First-principles data

Crystal & Symmetry & Case & Functional & Result \\
\hline
Fe3GaSi2 & P6/mmm & - & TM & DOS within ~0.4 eV of E$_{F}$ 0.443 states/eV per atom; largest atomic spin magnetic moment 1.636 μ_B \\
tetragonal Mg$_{2}$AuSn & P4/mmm, tetragonal & - & LDA & ΔE$_{f}$ -0.40 eV atom⁻¹ \\
rhombohedral Cd$_{2}$In$_{2}$O$_{5}$ & R3m, rhombohedral & - & LDA & ΔE$_{f}$ -1.44 eV atom⁻¹ \\
monoclinic BaSnS$_{3}$ & C2/m, monoclinic & - & PBEsol & ΔE$_{f}$ -1.15 eV atom⁻¹ \\
TaNb3V4Al4 & Pmm2 & +1% biaxial strain in the (001) plane, other dimensions held & r2SCAN & computed band gap E$_{g}$ 0.00 eV \\
hexagonal ZrRuP & - & - & rMS-RPBEl & volume per atom 15.2 Å³/atom \\
cubic NiCo$_{3}$ & Pm$\bar{3}$m, cubic & - & PBEsol & volume per atom 10.4 Å³/atom \\
cubic ordered GaSb$_{0.75}$P$_{0.25}$ & P$\bar{4}$3m, cubic & uniaxial ε_[111] = -4.5%, ε$_{⊥}$ = 0 & CHGNet 0.3.0 (machine-learned potential) & E(ε) − E(0) 10.97 meV per atom; axial stress under uniaxial loading (tensile positive) -3.016 GPa \\